First-principles data

According to GGA-PBEsol, a neutral Pt vacancy in L12 Fe3Pt (space group Pm-3m) (32-atom cell) has an avg. 1NN radial relaxation around the defect (+ outward, − inward) of -0.058 Å and a maximum host-atom displacement Δr_max of 0.058 Å.
At the GGA-PBEsol level, a neutral Fe vacancy (site 1 of 2) in Fe3CoB4 (space group Amm2) (24-atom cell) shows an avg. 1NN radial relaxation around the defect (+ outward, − inward) of -0.030 Å and a maximum host-atom displacement Δr_max of 0.071 Å.
At the GGA-PBEsol level, a neutral Ta-on-Nb antisite in TaNbP2 (space group Imm2) (36-atom cell) shows an avg. 1NN radial relaxation around the defect (+ outward, − inward) of 0.001 Å and a maximum host-atom displacement Δr_max of 0.004 Å.
At the DFT-LDA level, a neutral As vacancy (V(As)) in As1 Ga3 Sb2 (space group P3m1, #156) (+3% biaxial strain in the (0001) plane (cubic {111}), 24-atom supercell) shows an avg. 1NN radial relaxation around the defect (+ outward, − inward) of -0.145 Å and a maximum host-atom displacement Δr_max of 0.824 Å.
At the GGA-PBE level, a neutral Ta vacancy (V(Ta)) (3-fold site) in ordered Ta0.5Nb0.5N (space group Cm, #8) (periodic cell with 24 atoms) shows an avg. 1NN radial relaxation around the defect (+ outward, − inward) of 0.080 Å and a maximum host-atom displacement Δr_max of 0.093 Å.
At the GGA-PBEsol level, a neutral O vacancy (site 2 of 4) in GaNbO4 (space group Pmc21) (24-atom cell) shows an avg. 1NN radial relaxation around the defect (+ outward, − inward) of -0.101 Å and a maximum host-atom displacement Δr_max of 0.291 Å.
According to GGA-PBE, a neutral Si vacancy (V(Si)) in FeB-type HfSi (periodic cell with 32 atoms) has an avg. 1NN radial relaxation around the defect (+ outward, − inward) of -0.026 Å and a maximum host-atom displacement Δr_max of 0.110 Å.
According to GGA-PBEsol, a neutral Al vacancy (V(Al)) in Al1 Ga1 In1 Sb3 (space group P3m1, #156) (periodic cell with 24 atoms) has an avg. 1NN radial relaxation around the defect (+ outward, − inward) of -0.488 Å and a maximum host-atom displacement Δr_max of 1.872 Å.
According to GGA-PBEsol, a neutral O vacancy (V(O)) (site 2 of 3) in O4 Rb2 W1 (space group P-1, #2) (periodic cell with 28 atoms) has an avg. 1NN radial relaxation around the defect (+ outward, − inward) of 0.288 Å and a maximum host-atom displacement Δr_max of 0.288 Å.
According to GGA-PBEsol, a neutral Ba vacancy (V(Ba)) (site 1 of 3) in Ba5 O6 Sr1 (space group C2/m, #12) (periodic cell with 24 atoms) has an avg. 1NN radial relaxation around the defect (+ outward, − inward) of 0.253 Å and a maximum host-atom displacement Δr_max of 0.290 Å.
At the GGA-PBE level, a neutral O vacancy (V(O)) in Cd1 Ni1 O2 (space group R-3m, #166) (periodic cell with 32 atoms) shows an avg. 1NN radial relaxation around the defect (+ outward, − inward) of -0.061 Å and a maximum host-atom displacement Δr_max of 0.115 Å.
According to r2SCAN meta-GGA, a neutral Sb antisite on the As site (Sb(As)) (site 2 of 4) in ordered InAs0.75Sb0.25 (space group Cm, #8) (periodic cell with 32 atoms) has an avg. 1NN radial relaxation around the defect (+ outward, − inward) of 0.121 Å and a maximum host-atom displacement Δr_max of 0.160 Å.
At the PBE+D3(BJ) level, a neutral Se vacancy (V(Se)) (site 2 of 4) in Se4 Sn1 Zr1 (space group P-3m1, #164) (periodic cell with 36 atoms) shows an avg. 1NN radial relaxation around the defect (+ outward, − inward) of 0.331 Å and a maximum host-atom displacement Δr_max of 0.358 Å.
At the GGA-PBE level, a neutral Al vacancy in ScGa2AlO6 (space group R3) (40-atom cell) shows an avg. 1NN radial relaxation around the defect (+ outward, − inward) of 0.231 Å and a maximum host-atom displacement Δr_max of 0.266 Å.
At the GGA-PBEsol level, a neutral Pd vacancy (V(Pd)) in B2 AlPd (space group Pm-3m, #221) (periodic cell with 32 atoms) shows an avg. 1NN radial relaxation around the defect (+ outward, − inward) of -0.069 Å and a maximum host-atom displacement Δr_max of 0.069 Å.
At the GGA-PBEsol level, a neutral Hf vacancy in Sr2HfTiO6 (space group I4/m) (40-atom cell) shows an avg. 1NN radial relaxation around the defect (+ outward, − inward) of 0.054 Å and a maximum host-atom displacement Δr_max of 0.204 Å.